Simulation summary

With r²SCAN, we obtain for Hf2Cr3Si in P63/mmc, no. 194 a d_NN(Cr–Cr) of 2.41 Å, a minimum Cr–Si interatomic distance of 2.55 Å and a minimum Hf–Cr interatomic distance of 2.94 Å.

With r²SCAN, we obtain for ZrAgAl in Cmcm, no. 63 a cell volume per atom of 18.4 Å³/atom.

With HSE, we obtain for smithsonite (ZnCO3) in R-3c, no. 167 a calculated band gap of 5.83 eV.

Calculations on TiNb3Ir4 in P4/mmm, no. 123 with r²SCAN yield an average Ti Bader charge of 1.56 e, an average Nb Bader charge of 1.23 e and an average Ir Bader charge of -1.31 e.